Computed values

| Compound | Symmetry | Case | Functional | Remark | Result | measured |
|---|---|---|---|---|---|---|
| Mg3NSb | No. 221 | - | PBEsol | - | Voigt–Reuss–Hill shear modulus 64.64 GPa; Young's modulus E in the Hill approximation 154.3 GPa; single-crystal elastic constant C11 153.4 GPa; single-crystal elastic constant C12 49.11 GPa; single-crystal elastic constant C44 74.62 GPa | - |
| Ti3Co2Ir3 | P-62m | - | PET-OMat-S (machine-learned potential) | - | Voigt–Reuss–Hill shear modulus 36.08 GPa; Young's modulus E in the Hill approximation 102.3 GPa; single-crystal elastic constant C11 325.7 GPa; single-crystal elastic constant C12 207.3 GPa; single-crystal elastic constant C13 155.3 GPa; single-crystal elastic constant C33 238.4 GPa | - |
| SnV2O6 | No. 15 | at the lattice parameters of SnNb2O6 | PBEsol | without LO-TO splitting | highest phonon wavenumber at q = 0 (without LO–TO splitting) 877 cm^-1 | - |
| GaAlAs2 | No. 156 | biaxial ε_∥ = +1%, (0001) plane | r2SCAN | - | E_strain 2.369 meV/atom; mean biaxial stress (tension positive) 1.691 GPa | - |
| rhombohedral lanthanum aluminum oxide | No. 167 | +2.4% equibiaxial strain in (10-10), other strain components zero | B3LYP | - | computed minimum direct energy gap 5.817 eV | unstrained LaAlO3 (perovskite, R-3c): band gap = 5.6 eV |
| SrAl2P2 | No. 194 | - | PET-OMAD-S (machine-learned potential) | - | Voigt–Reuss–Hill shear modulus 45.03 GPa; Young's modulus E in the Hill approximation 109.7 GPa; single-crystal elastic constant C11 128.0 GPa; single-crystal elastic constant C12 37.73 GPa; single-crystal elastic constant C13 32.91 GPa; single-crystal elastic constant C33 120.2 GPa | - |
| MoVTe4 | No. 187 | - | r2SCAN | - | net magnetization 0.17 μ_B/atom | - |
| WCu3 | Pm-3m | on the lattice of WRu3 | HSE03 | - | DOS near E_F (about ±0.2 eV) 0.621 states/eV per atom; spin polarisation of the electronic states near the Fermi level -60.92 %; largest on-site spin moment 1.392 Bohr magnetons | - |